Calculated properties

When Tl<sub>2</sub>CdThSe<sub>4</sub> (space group P2/m) is calculated with r²SCAN, the E<sub>f</sub> is -1.1 eV/atom.

We ran r2SCAN+rVV10 on Na<sub>2</sub>LiPS<sub>4</sub> (space group I-42m) and found that its D<sub>calc</sub> is 2.27 g/cm^3 and its cohesive energy per atom is 3.53 eV/atom.

We ran r²SCAN on Ca<sub>3</sub>C<sub>3</sub>S (space group Cm) and found that its volume is 18 Å³ per atom.

When Cs2Pb2ClF5 (space group Imm2) is calculated with PBEsol, harmonic, the PBEsol frequency of the lowest zone-center optical mode (imaginary given as negative) is 37 cm-1, the GGA-PBEsol frequency of the top Gamma-point phonon excluding the LO shift is 377 cm-1, the PBEsol-calculated frequency of the lowest-lying cell-doubling phonon (negative for an unstable mode) is 11 cm-1, the PBEsol minimum phonon frequency ω<sub>min</sub> (negative if imaginary, otherwise set to 0) is 0 cm-1, the highest phonon frequency calculated with PBEsol is 384 cm-1 and the ⟨ω<sub>ph</sub>⟩ from PBEsol is 119 cm-1.

We ran r²SCAN on Pb<sub>2</sub>Cl<sub>3</sub>F (space group P-4m2) and found that its D<sub>calc</sub> is 6.39 g/cm^3 and its formation energy ΔE<sub>cp</sub> relative to the most competing phases is 105 meV atom⁻¹.

We ran r²SCAN on LuRhIn5 (space group P4/mmm) and found that its computed band gap E<sub>g</sub> is 0.0 eV.

We ran r²SCAN on AcVO4 (space group I41/amd) and found that its highest zone-centre vibrational wavenumber excluding the longitudinal-optical (LO) shift is 873 cm-1, its Raman shift of the strongest line from 700 to 1400 cm⁻¹ is 873 cm-1, its Raman scattering efficiency of the strongest peak in the 700–1400 cm⁻¹ range is 269.5 10⁻⁹ per cm and steradian, its total Raman scattering efficiency in the 700–1400 cm⁻¹ range (excluding LO modes) is 406.3 10⁻⁹ per cm and steradian and its peak area of the strongest Raman mode in the 700–1400 cm⁻¹ region normalized to the area of the entire spectrum is 32 %.

We ran r²SCAN on MgPd<sub>2</sub>Al (space group Fm-3m) and found that its E<sub>f</sub> is -0.8 eV/atom.